First-principles data

| compound | symmetry | method | remark | mixing energy relative to Y<sub>2</sub>Pt<sub>6</sub>Si and Y<sub>2</sub>Pd<sub>6</sub>Si in the R-3m structure [meV per atom] |
|---|---|---|---|---|
| Y2Pd3Pt3Si | P1 | optB86b-vdW | doubtful: it includes the strain energy of another functional's geometry | -17.32 |